Relaxed structures from a DFT study of these cases:
- an N vacancy with added O near the interface of Si3N4 on the polar faces of GaN
- an N vacancy near the interface of Si3N4 on the polar faces of GaN

They can include metastable forms and reference structures, such as a clean host or a free molecule. Learned potentials proposed many of the starting structures, and made any amorphous part.

A periodic cell (Ga75H21N145OSi50, net moment 1 μB), relaxed in r2SCAN:
292
Lattice="11.4786 0 0 -0.4415 11.4701 0 -0.2932 -0.2245 23.9293" pbc="T T T"
H 7.25 10.298 0.019
N 10.163 1.229 0.436
N 0.035 6.631 0.538
N 9.183 4.405 0.681
N 1.688 0.431 0.833
N 6.993 1.965 0.787
N 3.839 2.714 0.837
N 0.762 3.566 0.834
N 6.133 4.979 0.763
N 2.169 8.857 0.828
N 10.541 9.635 0.779
N 4.303 11.09 0.778
N 3.059 5.776 0.857
N 8.305 7.356 0.924
N 5.266 8.078 0.89
N 7.419 10.403 1.008
Ga 8.737 2.497 1.252
Ga 10.137 7.84 1.349
Ga 9.235 10.972 1.317
Ga 6.532 0.274 1.447
Ga 0.404 1.677 1.358
Ga 5.694 3.169 1.409
Ga 10.95 4.875 1.42
Ga 4.752 6.261 1.415
Ga 1.786 7.029 1.364
Ga 0.843 10.183 1.385
Ga 3.372 0.901 1.456
Ga 2.584 4.087 1.465
Ga 7.848 5.561 1.461
Ga 3.918 9.337 1.492
Ga 6.999 8.614 1.559
N 0.358 1.741 3.333
N 8.797 2.506 3.266
N 10.969 4.833 3.339
N 1.695 7.09 3.349
N 10.108 7.847 3.31
N 9.222 10.938 3.295
N 6.535 0.198 3.399
N 3.475 0.949 3.403
N 5.656 3.261 3.367
N 2.572 4.003 3.406
N 7.876 5.551 3.38
N 4.816 6.317 3.384
N 3.911 9.365 3.41
N 0.817 10.124 3.359
N 7.003 8.613 3.462
Ga 1.683 0.451 3.987
Ga 10.093 1.238 3.988
Ga 7.015 1.997 3.96
Ga 3.902 2.735 4.027
Ga 0.804 3.509 3.997
Ga 9.212 4.267 3.982
Ga 6.104 5.03 4.02
Ga 3.025 5.807 3.984
Ga -0.05 6.602 4.015
Ga 8.354 7.336 4.017
Ga 2.123 8.862 4.02
Ga 10.532 9.647 3.975
Ga 7.459 10.428 4.006
Ga 5.231 8.084 4.057
Ga 4.346 11.158 4.054
N 7.01 1.989 5.932
N 9.218 4.275 5.937
N 10.532 9.647 5.94
N 1.691 0.459 5.961
N 10.096 1.225 5.955
N 3.905 2.744 5.979
N 0.812 3.511 5.955
N 6.118 5.034 5.964
N 3.025 5.806 5.95
N -0.062 6.583 5.966
N 8.346 7.345 5.961
N 5.229 8.097 5.994
N 2.133 8.876 5.972
N 7.457 10.415 5.96
N 4.345 11.161 6
Ga 6.563 0.211 6.597
Ga 3.448 0.967 6.62
Ga 0.382 1.732 6.622
Ga 8.766 2.492 6.585
Ga 5.676 3.244 6.591
Ga 2.579 4.024 6.598
Ga 10.982 4.788 6.589
Ga 7.887 5.553 6.563
Ga 4.786 6.301 6.598
Ga 1.716 7.087 6.592
Ga 10.106 7.877 6.599
Ga 7.007 8.627 6.575
Ga 3.897 9.373 6.61
Ga 0.813 10.154 6.619
Ga 9.219 10.914 6.606
N 8.761 2.498 8.543
N 5.67 3.239 8.548
N 7.883 5.567 8.509
N 1.721 7.091 8.543
N 7 8.629 8.527
N 6.551 0.197 8.563
N 3.449 0.971 8.582
N 0.393 1.729 8.602
N 2.581 4.021 8.563
N 10.996 4.79 8.551
N 4.79 6.293 8.55
N 10.112 7.903 8.564
N 3.895 9.36 8.556
N 0.823 10.155 8.601
N 9.219 10.912 8.575
Ga 9.208 4.298 9.124
Ga -0.046 6.597 9.129
Ga 8.332 7.355 9.113
Ga 5.236 8.086 9.138
Ga 10.091 1.23 9.197
Ga 6.996 1.98 9.188
Ga 3.902 2.753 9.215
Ga 0.839 3.511 9.239
Ga 6.128 5.019 9.152
Ga 3.018 5.801 9.196
Ga 2.138 8.864 9.222
Ga 7.448 10.402 9.185
Ga 4.323 11.146 9.171
Ga 1.712 0.45 9.289
Ga 10.552 9.688 9.273
N 10.07 1.242 11.143
N 9.202 4.339 11.059
N 6.145 4.991 11.11
N 3.009 5.804 11.15
N -0.055 6.629 11.076
N 8.351 7.375 11.056
N 5.253 8.05 11.082
N 4.281 11.099 11.116
N 6.997 1.962 11.164
N 3.903 2.764 11.181
N 0.835 3.526 11.246
N 2.152 8.836 11.189
N 7.437 10.396 11.159
N 1.732 0.437 11.295
N 10.561 9.736 11.372
Ga 10.967 4.851 11.64
Ga 10.101 7.902 11.621
Ga 6.483 0.154 11.713
Ga 8.776 2.558 11.697
Ga 7.871 5.611 11.7
Ga 4.801 6.255 11.703
Ga 6.998 8.6 11.695
Ga 3.939 9.289 11.746
Ga 5.677 3.225 11.78
Ga 1.69 7.057 11.806
Ga 3.511 0.975 11.852
Ga 0.352 1.713 11.864
Ga 2.606 4.054 11.925
Ga 9.126 11.009 11.886
Ga 0.946 10.115 12.026
H 0.193 1.545 13.403
N 6.093 -0.046 13.54
H 3.919 1.177 13.482
N 8.946 2.95 13.555
N 10.795 5.204 13.588
N 8.112 5.779 13.629
N 5.018 6.104 13.603
N 6.993 8.273 13.592
N 1.383 7.151 13.739
O 9.989 7.723 13.651
N 2.944 4.284 13.802
N 4.064 8.679 13.751
N 5.572 3.151 13.854
N 9.008 0.005 13.96
H -0.015 4.527 14.008
N 1.582 9.816 13.979
H 6.541 3.374 14.104
Si 9.155 4.557 14.089
H 4.272 9.621 14.12
Si 8.349 7.383 14.173
Si 5.489 7.609 14.198
Si -0.175 6.772 14.293
H 0.436 2.655 14.445
Si 4.557 4.646 14.351
Si 5.507 1.3 14.519
Si 2.395 8.347 14.497
H 9.308 10.982 14.503
Si 6.938 11.192 14.627
Si 8.803 1.716 14.721
N 0.541 3.401 15.142
N 7.207 1.385 15.254
Si 2.172 3.894 15.265
Si 0.901 10.596 15.265
N 1.505 0.804 15.508
N 10.672 10.622 15.681
N 3.36 2.723 15.843
N 9.204 4.327 15.754
N 8.493 7.885 15.833
N 4.627 0.425 15.903
N 10.08 1.829 15.915
N 5.707 7.641 15.909
N 6.581 10.174 15.926
N -0.394 6.788 16.011
N 4.705 4.822 16.083
Si 10.61 3.446 16.178
N 2.81 8.029 16.175
Si -0.121 0.791 16.28
Si 3.008 1.163 16.287
H 9.047 5.111 16.373
N 1.947 5.248 16.393
Si 7.04 8.599 16.44
Si 9.808 7.588 16.911
Si 4.383 7.914 16.908
N 1.298 10.025 16.906
Si 5.26 10.858 16.92
H 6.401 2.033 17.04
Si 4.533 3.327 16.974
Si 3.447 5.382 17.2
Si 0.501 5.735 17.165
Si -0.355 10.192 17.309
N 4.255 9.559 17.539
N 11.071 4.202 17.613
Si 2.517 9.157 17.613
N 5.686 2.34 17.708
H 6.813 6.035 17.83
N 2.581 1.345 17.93
N 10.308 8.91 17.944
N -0.15 0.309 18.002
N 9.394 6.428 18.081
N 4.067 6.684 18.1
N 7.102 8.758 18.149
N 6.853 0.111 18.169
N 3.491 3.989 18.19
H 2.044 0.603 18.352
N 0.602 6.741 18.584
H 8.736 2.13 18.66
Si 7.923 5.98 18.794
Si 2.668 2.723 18.938
Si 7.373 10.355 18.88
Si 5.911 1.266 19.147
N 9.642 2.196 19.117
Si 10.06 3.875 19.057
N 8.355 4.417 19.332
N 2.106 8.838 19.339
Si 10.362 0.678 19.425
Si 10.565 6.503 19.374
N 8.979 10.664 19.503
Si 6.504 8.117 19.72
Si 10.108 9.29 19.653
Si 4.279 6.265 19.826
N 4.974 -0.073 19.945
Si 1.605 7.258 19.946
N 1.293 3.019 19.962
N 3.812 2.292 20.118
N 10.928 4.969 20.072
N 5.428 4.891 20.159
N 7.499 6.85 20.244
N 2.565 5.849 20.267
N 9.896 7.761 20.314
N 4.896 7.914 20.268
N 6.639 9.746 20.313
N 6.4 2.465 20.36
Si 7.116 4.027 20.437
N 2.141 0.311 20.507
Si 1.124 4.643 20.616
N -0.028 9.881 20.6
Si 1.719 10.056 20.588
Si 3.775 0.733 20.796
Si 4.896 3.359 20.755
Si 4.78 9.731 20.803
N 10.989 0.928 21.132
Si 1.129 1.59 21.056
H -0.387 10.698 21.114
Si 8.694 7.362 21.474
H 0.166 8.224 21.519
N 0.703 7.358 21.555
N 3.138 9.87 21.675
Si 7.259 10.091 21.916
N 8.362 0.281 22.141
N 7.364 4.294 22.171
N 0.773 4.823 22.32
N 8.204 8.741 22.312
N 4.518 3.631 22.41
N 9.547 6.02 22.358
N 5.529 10.142 22.399
H 7.564 0.817 22.505
N 4.079 0.934 22.469
Si 9.804 1.252 22.505
N 1.676 2.297 22.534
N 10.122 3.029 22.514
H 5.498 6.112 22.557
Si -0.162 6.232 22.654
Si 8.97 4.389 22.838
Si 5.788 4.716 22.946
Si 3.429 2.4 23.048
Si 0.38 3.346 23.045
Si 4.052 10.823 22.962
H 1.934 8.631 23.736
H 10.18 9.396 23.687
H 7.956 7.283 23.843
H 5.01 7.906 23.8

A periodic cell (Ga75H21N145OSi50, charge +1), relaxed in r2SCAN:
292
Lattice="11.4786 0 0 -0.4415 11.4701 0 -0.2932 -0.2245 23.9293" pbc="T T T"
H 7.252 10.298 0.024
N 10.161 1.232 0.445
N 0.034 6.631 0.545
N 9.185 4.406 0.688
N 1.688 0.434 0.843
N 6.995 1.967 0.799
N 3.841 2.715 0.84
N 0.763 3.568 0.839
N 6.133 4.982 0.766
N 2.169 8.858 0.834
N 10.541 9.637 0.786
N 4.305 11.092 0.782
N 3.059 5.778 0.868
N 8.306 7.357 0.93
N 5.267 8.08 0.897
N 7.42 10.404 1.014
Ga 8.739 2.5 1.251
Ga 9.234 10.974 1.318
Ga 6.532 0.274 1.446
Ga 0.405 1.68 1.359
Ga 5.694 3.173 1.409
Ga 10.952 4.876 1.421
Ga 4.754 6.264 1.415
Ga 1.786 7.031 1.366
Ga 10.137 7.841 1.35
Ga 0.843 10.184 1.387
Ga 3.374 0.903 1.455
Ga 2.585 4.087 1.465
Ga 7.847 5.562 1.462
Ga 3.919 9.34 1.493
Ga 7.001 8.615 1.562
N 0.357 1.743 3.339
N 8.798 2.506 3.272
N 10.969 4.835 3.343
N 10.108 7.848 3.315
N 9.222 10.939 3.301
N 6.535 0.198 3.402
N 3.475 0.949 3.407
N 5.656 3.262 3.371
N 2.572 4.004 3.409
N 7.877 5.551 3.384
N 4.817 6.318 3.388
N 1.693 7.091 3.355
N 3.911 9.365 3.414
N 0.816 10.125 3.364
N 7.005 8.614 3.468
Ga 1.683 0.452 3.985
Ga 10.093 1.238 3.99
Ga 7.014 1.997 3.956
Ga 3.903 2.736 4.025
Ga 0.804 3.511 3.996
Ga 9.212 4.269 3.982
Ga 6.103 5.031 4.019
Ga 3.026 5.808 3.98
Ga -0.05 6.604 4.017
Ga 8.354 7.336 4.018
Ga 2.123 8.864 4.02
Ga 10.532 9.648 3.975
Ga 7.458 10.429 4.005
Ga 5.231 8.085 4.057
Ga 4.346 11.159 4.053
N 7.009 1.989 5.932
N 9.217 4.276 5.938
N 10.53 9.648 5.943
N 1.689 0.458 5.963
N 10.095 1.224 5.959
N 3.903 2.744 5.979
N 0.81 3.511 5.956
N 6.117 5.034 5.965
N 3.023 5.807 5.95
N -0.065 6.584 5.971
N 8.346 7.346 5.965
N 5.229 8.097 5.995
N 2.131 8.877 5.974
N 7.456 10.415 5.963
N 4.344 11.161 6.001
Ga 6.561 0.211 6.594
Ga 3.447 0.967 6.616
Ga 0.382 1.732 6.619
Ga 8.764 2.493 6.582
Ga 5.675 3.244 6.587
Ga 2.579 4.024 6.595
Ga 10.982 4.788 6.587
Ga 7.885 5.553 6.561
Ga 4.785 6.301 6.595
Ga 1.715 7.087 6.591
Ga 10.105 7.879 6.601
Ga 7.005 8.627 6.574
Ga 3.896 9.373 6.608
Ga 0.811 10.154 6.616
Ga 9.217 10.914 6.606
N 8.761 2.497 8.541
N 5.669 3.237 8.544
N 10.995 4.79 8.549
N 7.882 5.567 8.507
N 4.79 6.29 8.548
N 1.719 7.09 8.541
N 6.999 8.628 8.527
N 6.55 0.196 8.561
N 3.447 0.969 8.577
N 0.391 1.728 8.599
N 2.58 4.02 8.559
N 10.111 7.905 8.569
N 3.893 9.359 8.553
N 0.817 10.151 8.6
N 9.217 10.911 8.577
Ga 9.206 4.298 9.121
Ga 6.127 5.016 9.149
Ga -0.047 6.595 9.127
Ga 8.33 7.353 9.111
Ga 5.233 8.084 9.133
Ga 10.089 1.231 9.192
Ga 6.994 1.98 9.184
Ga 3.9 2.751 9.211
Ga 0.839 3.511 9.235
Ga 3.017 5.799 9.193
Ga 2.137 8.863 9.217
Ga 7.443 10.402 9.183
Ga 4.32 11.145 9.169
Ga 1.712 0.448 9.281
Ga 10.548 9.689 9.271
N 10.068 1.241 11.136
N 9.201 4.34 11.053
N 6.143 4.986 11.108
N 3.007 5.803 11.145
N -0.058 6.63 11.071
N 8.349 7.375 11.052
N 5.249 8.047 11.075
N 4.278 11.097 11.109
N 6.995 1.962 11.157
N 3.897 2.759 11.171
N 0.833 3.525 11.24
N 2.147 8.835 11.181
N 7.432 10.396 11.158
N 1.721 0.429 11.27
N 10.552 9.734 11.369
Ga 10.966 4.85 11.639
Ga 10.098 7.896 11.625
Ga 6.475 0.159 11.712
Ga 8.774 2.559 11.692
Ga 7.869 5.609 11.699
Ga 4.799 6.253 11.702
Ga 6.992 8.596 11.691
Ga 3.937 9.288 11.741
Ga 5.668 3.216 11.774
Ga 1.689 7.055 11.803
Ga 3.496 0.968 11.861
Ga 0.354 1.71 11.857
Ga 2.608 4.051 11.923
Ga 9.117 11.014 11.878
Ga 0.947 10.114 12.017
H 3.788 1.128 13.447
H 0.206 1.519 13.393
N 6.099 -0.014 13.543
N 8.953 2.949 13.546
N 10.797 5.204 13.582
N 8.114 5.778 13.623
N 5.023 6.102 13.599
O 9.988 7.725 13.641
N 6.995 8.275 13.585
N 1.382 7.153 13.731
N 4.063 8.683 13.739
N 2.947 4.288 13.796
N 9.025 -0.007 13.934
N 5.574 3.135 13.859
H -0.013 4.527 14.007
N 1.569 9.817 13.96
H 6.545 3.375 14.091
Si 9.158 4.557 14.086
H 4.271 9.623 14.116
Si 8.348 7.382 14.171
Si 5.49 7.611 14.195
Si -0.173 6.772 14.291
H 0.446 2.653 14.448
Si 4.556 4.648 14.354
Si 2.393 8.35 14.488
H 9.323 10.975 14.491
Si 5.577 1.321 14.564
Si 6.955 11.182 14.617
Si 8.832 1.714 14.711
N 0.545 3.406 15.135
N 7.248 1.378 15.265
Si 2.175 3.9 15.263
Si 0.902 10.601 15.257
N 1.515 0.807 15.504
N 9.208 4.324 15.749
N 10.674 10.629 15.674
N 3.366 2.733 15.84
N 8.494 7.884 15.829
N 4.65 0.449 15.899
N 10.096 1.829 15.905
N 5.708 7.647 15.902
N 6.591 10.175 15.92
N -0.394 6.79 16.006
N 4.708 4.829 16.083
Si 10.617 3.449 16.176
N 2.812 8.036 16.163
Si -0.108 0.794 16.282
Si 3.017 1.173 16.281
H 9.043 5.104 16.372
N 1.949 5.255 16.387
Si 7.043 8.599 16.441
Si 9.808 7.588 16.91
Si 4.384 7.92 16.902
N 1.298 10.022 16.893
Si 5.271 10.864 16.921
Si 4.536 3.337 16.979
H 6.423 2.059 17.063
Si 3.446 5.39 17.2
Si 0.504 5.739 17.164
Si -0.354 10.192 17.303
N 4.255 9.568 17.526
N 11.076 4.204 17.611
Si 2.518 9.162 17.609
N 5.691 2.354 17.715
H 6.814 6.037 17.831
N 2.589 1.349 17.925
N 10.306 8.912 17.939
N -0.143 0.309 18
N 9.396 6.428 18.08
N 4.065 6.693 18.097
N 7.101 8.762 18.148
N 6.854 0.116 18.169
N 3.489 3.997 18.19
H 2.054 0.605 18.346
N 0.604 6.746 18.581
H 8.731 2.135 18.684
Si 7.925 5.981 18.796
Si 2.672 2.726 18.938
Si 7.375 10.359 18.881
N 9.65 2.198 19.114
Si 10.064 3.878 19.058
Si 5.91 1.271 19.152
N 8.359 4.419 19.335
N 2.108 8.844 19.335
Si 10.367 0.679 19.424
Si 10.567 6.505 19.373
N 8.983 10.667 19.501
Si 6.506 8.12 19.72
Si 10.11 9.292 19.651
Si 4.281 6.269 19.826
N 4.977 -0.073 19.948
Si 1.607 7.263 19.944
N 1.299 3.022 19.966
N 3.821 2.293 20.113
N 10.933 4.972 20.072
N 5.43 4.895 20.162
N 7.501 6.853 20.244
N 2.566 5.854 20.266
N 9.897 7.764 20.313
N 4.897 7.918 20.266
N 6.643 9.749 20.314
N 6.405 2.467 20.367
Si 7.119 4.031 20.44
N 2.144 0.315 20.506
Si 1.129 4.647 20.617
N -0.026 9.884 20.597
Si 1.721 10.06 20.587
Si 3.778 0.734 20.797
Si 4.899 3.362 20.757
Si 4.782 9.732 20.804
N 10.991 0.93 21.136
Si 1.132 1.592 21.058
H -0.385 10.698 21.114
Si 8.696 7.365 21.474
H 0.165 8.228 21.519
N 0.704 7.362 21.557
N 3.139 9.872 21.676
Si 7.262 10.091 21.918
N 8.365 0.282 22.145
N 7.365 4.299 22.175
N 0.776 4.827 22.323
N 8.207 8.742 22.318
N 4.519 3.634 22.413
N 9.55 6.022 22.362
N 5.532 10.143 22.403
H 7.564 0.822 22.493
N 4.08 0.936 22.472
Si 9.804 1.255 22.504
N 1.678 2.298 22.539
N 10.123 3.031 22.52
H 5.496 6.118 22.563
Si -0.16 6.235 22.653
Si 8.971 4.392 22.84
Si 5.788 4.721 22.946
Si 3.431 2.403 23.049
Si 0.383 3.349 23.046
Si 4.053 10.825 22.962
H 1.934 8.633 23.741
H 10.177 9.397 23.694
H 7.958 7.285 23.849
H 5.013 7.91 23.806

A periodic cell (Ga75H21N145OSi50, charge +1), relaxed in HSE06:
292
Lattice="11.4786 0 0 -0.4415 11.4701 0 -0.2932 -0.2245 23.9293" pbc="T T T"
H 7.253 10.294 0.026
N 10.162 1.231 0.446
N 0.031 6.63 0.539
N 9.185 4.406 0.685
N 6.996 1.965 0.82
N 3.841 2.714 0.838
N 0.764 3.567 0.835
N 6.133 4.981 0.764
N 2.167 8.858 0.842
N 10.54 9.636 0.796
N 4.306 11.087 0.776
N 1.687 0.432 0.864
N 3.057 5.777 0.889
N 8.308 7.357 0.933
N 5.267 8.078 0.905
N 7.42 10.401 1.014
Ga 8.741 2.5 1.254
Ga 9.233 10.972 1.323
Ga 6.532 0.269 1.45
Ga 0.405 1.681 1.361
Ga 5.693 3.173 1.41
Ga 10.953 4.875 1.416
Ga 4.755 6.262 1.42
Ga 1.781 7.03 1.369
Ga 10.136 7.84 1.355
Ga 0.842 10.182 1.398
Ga 3.378 0.901 1.454
Ga 2.584 4.082 1.467
Ga 7.847 5.562 1.459
Ga 3.919 9.338 1.497
Ga 7.001 8.614 1.568
N 0.355 1.743 3.341
N 8.799 2.505 3.275
N 10.968 4.833 3.34
N 10.107 7.846 3.32
N 9.221 10.937 3.305
N 6.535 0.194 3.406
N 3.478 0.947 3.407
N 5.655 3.261 3.373
N 2.57 4 3.412
N 7.877 5.549 3.383
N 4.817 6.316 3.392
N 1.691 7.09 3.359
N 3.911 9.364 3.418
N 0.814 10.122 3.373
N 7.005 8.611 3.473
Ga 1.684 0.452 3.983
Ga 10.092 1.237 3.993
Ga 7.014 1.995 3.954
Ga 3.902 2.733 4.027
Ga 0.803 3.51 3.997
Ga 9.212 4.268 3.982
Ga 6.104 5.029 4.021
Ga 3.025 5.805 3.978
Ga -0.052 6.601 4.019
Ga 8.353 7.333 4.021
Ga 2.123 8.861 4.024
Ga 10.53 9.646 3.98
Ga 7.457 10.427 4.01
Ga 5.23 8.083 4.06
Ga 4.346 11.157 4.056
N 7.008 1.986 5.932
N 9.216 4.274 5.939
N 10.528 9.645 5.947
N 1.688 0.456 5.963
N 10.093 1.222 5.961
N 3.903 2.741 5.981
N 0.809 3.51 5.957
N 6.117 5.031 5.967
N 3.022 5.804 5.95
N -0.067 6.582 5.973
N 8.345 7.343 5.969
N 5.228 8.095 5.998
N 2.131 8.873 5.978
N 7.455 10.412 5.967
N 4.344 11.158 6.004
Ga 6.56 0.209 6.595
Ga 3.447 0.964 6.617
Ga 0.381 1.73 6.618
Ga 8.762 2.49 6.582
Ga 5.674 3.241 6.587
Ga 2.578 4.022 6.594
Ga 10.98 4.785 6.589
Ga 7.884 5.55 6.563
Ga 4.784 6.297 6.596
Ga 1.714 7.083 6.591
Ga 10.103 7.876 6.603
Ga 7.004 8.624 6.577
Ga 3.896 9.37 6.61
Ga 0.81 10.151 6.616
Ga 9.216 10.911 6.609
N 8.759 2.495 8.541
N 5.668 3.234 8.544
N 7.88 5.563 8.51
N 4.789 6.286 8.549
N 1.717 7.086 8.543
N 6.998 8.625 8.531
N 6.549 0.193 8.563
N 3.447 0.964 8.578
N 0.39 1.725 8.598
N 2.579 4.017 8.559
N 10.993 4.787 8.551
N 10.109 7.901 8.572
N 3.892 9.355 8.555
N 0.815 10.147 8.599
N 9.215 10.908 8.58
Ga 9.205 4.294 9.122
Ga -0.048 6.592 9.128
Ga 8.328 7.35 9.113
Ga 5.231 8.079 9.135
Ga 10.088 1.229 9.19
Ga 6.992 1.977 9.184
Ga 3.898 2.748 9.21
Ga 0.839 3.508 9.233
Ga 6.125 5.012 9.151
Ga 3.016 5.796 9.194
Ga 2.135 8.859 9.216
Ga 7.441 10.399 9.187
Ga 4.32 11.141 9.171
Ga 1.71 0.444 9.277
Ga 10.547 9.685 9.271
N 10.066 1.239 11.135
N 9.201 4.335 11.055
N 6.141 4.98 11.11
N 3.005 5.801 11.147
N -0.061 6.627 11.074
N 8.347 7.371 11.055
N 5.248 8.041 11.079
N 4.28 11.089 11.112
N 6.994 1.96 11.157
N 3.896 2.755 11.17
N 0.833 3.524 11.237
N 2.145 8.831 11.181
N 7.429 10.392 11.164
N 1.717 0.423 11.263
N 10.548 9.729 11.368
Ga 10.964 4.846 11.639
Ga 10.095 7.891 11.626
Ga 6.473 0.158 11.716
Ga 8.772 2.555 11.692
Ga 7.868 5.604 11.7
Ga 4.799 6.246 11.705
Ga 6.99 8.59 11.695
Ga 3.934 9.281 11.738
Ga 0.355 1.707 11.847
Ga 5.664 3.211 11.774
Ga 1.686 7.053 11.804
Ga 3.492 0.961 11.857
Ga 2.609 4.047 11.921
Ga 9.117 11.012 11.874
Ga 0.944 10.111 12.013
H 3.754 1.115 13.444
H 0.211 1.515 13.39
N 8.954 2.946 13.546
N 6.105 0.008 13.551
N 10.799 5.199 13.583
N 8.117 5.771 13.623
N 5.026 6.09 13.602
O 9.982 7.714 13.643
N 6.991 8.263 13.589
N 1.373 7.156 13.732
N 4.059 8.674 13.739
N 2.945 4.288 13.799
N 9.025 -0.001 13.941
N 5.571 3.127 13.87
H -0.015 4.525 14.011
N 1.565 9.815 13.961
H 6.54 3.374 14.095
Si 9.163 4.552 14.083
H 4.269 9.609 14.118
Si 8.345 7.372 14.174
Si 5.486 7.601 14.195
Si -0.18 6.768 14.291
Si 4.55 4.64 14.361
H 0.455 2.65 14.46
Si 2.387 8.35 14.489
H 9.323 10.985 14.498
Si 5.594 1.334 14.581
Si 6.957 11.192 14.624
Si 8.84 1.716 14.716
N 0.55 3.406 15.14
N 7.258 1.382 15.279
Si 2.177 3.907 15.27
Si 0.906 10.601 15.26
N 1.522 0.805 15.511
N 9.213 4.319 15.745
N 10.68 10.635 15.675
N 3.366 2.74 15.841
N 8.49 7.878 15.83
N 4.656 0.463 15.901
N 10.108 1.831 15.905
N 5.705 7.646 15.901
N 6.59 10.178 15.92
N -0.401 6.784 16.005
N 4.697 4.83 16.088
Si 10.621 3.451 16.175
N 2.811 8.036 16.164
Si -0.098 0.795 16.285
Si 3.022 1.179 16.283
H 9.046 5.096 16.369
N 1.943 5.257 16.395
Si 7.039 8.6 16.436
Si 9.806 7.585 16.91
Si 4.384 7.923 16.9
N 1.296 10.021 16.892
Si 5.272 10.868 16.92
Si 4.529 3.339 16.984
H 6.411 2.052 17.066
Si 3.439 5.393 17.203
Si 0.492 5.739 17.165
Si -0.355 10.193 17.302
N 4.25 9.572 17.516
N 11.07 4.211 17.61
Si 2.518 9.159 17.603
N 5.681 2.35 17.716
H 6.814 6.044 17.837
N 2.588 1.357 17.924
N 10.304 8.911 17.934
N -0.141 0.308 18
N 9.398 6.425 18.082
N 4.062 6.697 18.096
N 7.097 8.766 18.145
N 6.842 0.119 18.17
N 3.49 4.002 18.198
H 2.056 0.612 18.344
N 0.599 6.749 18.578
H 8.728 2.143 18.716
Si 7.928 5.985 18.799
Si 2.677 2.726 18.943
Si 7.369 10.363 18.876
N 9.659 2.205 19.113
Si 10.065 3.885 19.056
Si 5.894 1.277 19.154
N 8.361 4.423 19.34
N 2.111 8.842 19.329
Si 10.371 0.682 19.423
Si 10.568 6.51 19.376
N 8.98 10.672 19.491
Si 10.107 9.296 19.64
Si 6.506 8.122 19.715
Si 4.279 6.273 19.822
N 4.979 -0.075 19.948
Si 1.603 7.263 19.935
N 1.309 3.028 19.971
N 3.833 2.282 20.107
N 10.938 4.976 20.071
N 5.428 4.899 20.171
N 7.5 6.855 20.243
N 2.564 5.859 20.262
N 9.892 7.771 20.31
N 4.898 7.923 20.26
N 6.643 9.75 20.31
N 6.405 2.477 20.361
Si 7.114 4.043 20.441
N 2.142 0.318 20.5
Si 1.132 4.655 20.616
N -0.024 9.887 20.58
Si 1.722 10.061 20.574
Si 3.777 0.724 20.799
Si 4.901 3.359 20.757
Si 4.784 9.737 20.798
N 10.995 0.93 21.137
Si 1.135 1.597 21.056
H -0.381 10.7 21.098
N 0.692 7.357 21.539
Si 8.692 7.367 21.47
H 0.149 8.217 21.492
N 3.143 9.885 21.663
Si 7.264 10.089 21.913
N 8.373 0.274 22.149
N 7.365 4.3 22.174
N 0.774 4.827 22.321
N 8.2 8.738 22.316
N 4.519 3.627 22.412
N 9.546 6.022 22.357
N 5.533 10.144 22.394
H 7.57 0.818 22.48
N 4.076 0.934 22.473
Si 9.809 1.253 22.509
N 1.678 2.299 22.538
N 10.124 3.028 22.524
H 5.487 6.112 22.562
Si -0.168 6.231 22.644
Si 8.971 4.391 22.84
Si 5.786 4.717 22.943
Si 3.43 2.401 23.047
Si 0.381 3.349 23.043
Si 4.056 10.824 22.955
H 10.179 9.396 23.706
H 5.016 7.907 23.817
H 1.929 8.636 23.752
H 7.963 7.291 23.853
